lanthanum magnesium rhodium oxide La₂MgRhO₆ in P-1 / HSE06 / largest magnitude of the magnetisation integrated over one Rh-centred atomic sphere 0.58 μ_B
Sc3Ru3GeSi2 in P-62m / r2SCAN / ε″ (interband, 3 eV) 22 / ε″ (interband, 5 eV) 8.3
neodymium rhodium silicide NdRhSi₃ in I4mm / r2SCAN / unscreened intraband plasma energy 4.33 eV / smallest eigenvalue of the unscreened plasma frequency tensor 3.86 eV / lowest plasmon excitation energy 16.97 eV / solar absorptance αs (opaque) 43 % / visible light transmittance of a 10 nm film 21 % / hyperbolic window width 0.00 eV
magnesium rhodium arsenide MgRhAs in P4/nmm / r2SCAN / Vzz(As) -12.1 ×10²¹ V/m² / asymmetry parameter of the electric field gradient at As 0.00 / size of the As NMR quadrupolar coupling CQ 91.1 MHz / highest NQR transition frequency for As 45.6 MHz
intermetallic La₅Au₃Al₁₇ in I4mm / r2SCAN / avg. Bader charge (La) 1.41 e / avg. Bader charge (Au) -3.11 e / avg. Bader charge (Al) 0.13 e
InNb₄C₂Sb in P-6m2 / r2SCAN / Vzz(In) -21.7 ×10²¹ V/m² / asymmetry parameter of the electric field gradient at In 0.00 / size of the In NMR quadrupolar coupling CQ 404 MHz / highest NQR transition frequency for In 67.4 MHz / Vzz(C) 0.11 ×10²¹ V/m² / asymmetry parameter of the electric field gradient at C 0.00
barium lutetium chromium sulfide Ba₃LuCrS₆ in R-3c / r²SCAN+rVV10 / volume 24.9 A^3/atom
intermetallic Ca₂Cu₁₅Ga₂ in R-3m / r2SCAN / Re(ε) at 633 nm -13 / imaginary permittivity ε″ at 633 nm 12
CdF₂·H₂O in Cmc2₁ / r²SCAN+rVV10 / volume 9.0 A^3/atom
Cs2CoSe2 in Ibam / r²SCAN+rVV10 / avg. Bader charge (Cs) 0.76 e / avg. Bader charge (Co) 0.73 e / avg. Bader charge (Se) -1.13 e
La4GeAs2S in P2/m / r²SCAN+rVV10 (remark: metallic, and in good metals electrons carry most of the heat) / Pugh's ratio B/G 1.68 / longitudinal elastic wave velocity (vl) 4.63 km s⁻¹ / sound velocity vT (shear mode) 2.67 km s⁻¹ / mean sound speed 2.97 km s⁻¹ / Debye temperature θD 288 K / glass limit of κ_lat 0.59 W/(m K)
copper rhodium sulfide CuRhS₂ in P2₁/m / r2SCAN / formation energy per atom -0.46 eV atom⁻¹
intermetallic LaScPd₆ in P4/mmm / r2SCAN / plasma frequency ωp 3.90 eV / rms Fermi velocity ⟨v_F²⟩^(1/2) 6.04 ×10⁵ m/s / ρ0 × λ 20.3 ×10⁻¹⁶ Ω m² / minimum unscreened plasma frequency 3.82 eV / max. plasma freq. 4.05 eV / resistivity–mean free path product along the best axis 19.8 ×10⁻¹⁶ Ω m²
yttrium magnesium rhodium germanide Y₂MgRh₄Ge₃ in P-4m2 / r2SCAN / ε″ (interband, 0.5 eV) 61 / ε″ (interband, 0.75 eV) 39 / ε″ (interband, 1 eV) 34 / ε″ (interband, 1.25 eV) 25 / ε″ (interband, 1.5 eV) 18 / ε″ (interband, 2 eV) 15
RbK2AgBr4 in Cmcm / r²SCAN+rVV10 / occupation n_4p per Br atom 5.7 / occupied Br 4p band center relative to the valence band maximum -1.28 eV
sodium lead indium bromide Na₂Pb₂InBr₇ in Imm2 / r²SCAN shifted to the HSE06 gap + SOC / refractive index in the long-wavelength limit 2.18 / ε_inf 4.74 / n(589 nm) 2.36 / birefringence Δn at long wavelengths 0.138 / 589 nm birefringence 0.210 / energy at which direct absorption first reaches 1 per micrometre 1.73 eV